Calculated properties

Within r²SCAN, ordered LaIn0.2Ga0.8 in P4/mmm, No. 123 is found to have a nearest neighbours (La–Ga) of 3.26 Å and a nearest neighbours (La–In) of 3.42 Å.
Cu2TiS3 in C2/m was studied in r²SCAN, where its nearest neighbours (Cu–S) equals 2.25 Å and its nearest neighbours (Ti–S) equals 2.31 Å.
Within r2SCAN+rVV10, Na2SO4·8H2O in P-1, No. 2 is found to have a nearest neighbours (H–O) of 0.97 Å, a nearest neighbours (S–O) of 1.48 Å and a nearest neighbours (Na–O) of 2.31 Å.
Within r2SCAN+rVV10, CsTlRuO4 in I-4 is found to have a nearest neighbours (Ru–O) of 1.77 Å, a nearest neighbours (Tl–O) of 2.62 Å and a nearest neighbours (Cs–O) of 2.99 Å.
Within r²SCAN, Ce2Mn2C3 in C2/m is found to have a nearest neighbours (Mn–C) of 1.89 Å and a nearest neighbours (Ce–C) of 2.52 Å.
Within r²SCAN, BaRuIn2Ga in P4/mmm is found to have a nearest neighbours (Ru–Ga) of 2.44 Å, a nearest neighbours (Ru–In) of 2.59 Å and a nearest neighbours (Ba–In) of 3.55 Å.
the sodium niobium fluoride Na2Nb3F9 in C2/m, No. 12 was studied in r²SCAN, where its nearest neighbours (Nb–F) equals 2.06 Å and its nearest neighbours (Na–F) equals 2.26 Å.
Zr2TaFe8Al intermetallic in R3m, No. 160 was studied in r²SCAN, where its nearest neighbours (Fe–Fe) equals 2.43 Å, its nearest neighbours (Zr–Fe) equals 2.84 Å, its nearest neighbours (Fe–Al) equals 2.85 Å and its nearest neighbours (Ta–Fe) equals 2.87 Å.